## a Σ9(221) grain boundary in Cu with C in hole 1 and C for its roomy atom and its tight atom taken out
r2SCAN (relaxing) results
ΔE_seg per defect: -1.38 eV
grain boundary excess energy: -1.61 J/m2
excess free volume: 0.959 angstrom
area-specific resistance: 1.058 fΩ m²

## Σ5 twist boundary on the (100) plane of copper in its second configuration, with the compressed atomic site left vacant
PET-MAD (a learned potential) results
ΔE_seg per defect: -0.226 eV
grain boundary excess energy: 1.54 J/m2
excess free volume: 0.592 angstrom

## Σ5(310) Cu GB with P_i at site 1
PET-MAD (a learned potential, grain ang: 18, relaxed ang: 13) results
ΔE_seg per defect: -0.637 eV
excess free volume: 0.807 angstrom

## Cu Σ3(111) with substitutional S at one expanded GB site in a cell of 5 times the boundary area
PET-MAD (a learned potential) results
ΔE_seg per defect: -0.0290 eV
grain boundary excess energy: 0.00470 J/m2
excess free volume: 0.489 angstrom